| crystal | symmetry | method | energy of formation [eV per atom] |
|---|---|---|---|
| NdSF | P4/nmm | r2SCAN | -3.38 |